Simulation summary

| formula | system | method | remark | result |
|---|---|---|---|---|
| SiH3Br on the Si-terminated (110) surface of Mo5Si3 | - | r²SCAN+rVV10//rev-vdW-DF2 | the same calculation in rev-vdW-DF2 missed its lab check | adsorption energy (negative if bound) -1.48 eV; formation energy (against SiH4(g), HBr(g) and H2(g)) -2.25 eV |
| F* on Mo(321) with 5.4 pre-adsorbed F* per nm² | in-plane cell area 1.11 nm² | rev-vdW-DF2 | this method missed its lab check on clean surfaces | adsorption energy (negative if bound) -5.12 eV; change in adsorption energy from the clean surface (positive if weaker) 0.69 eV |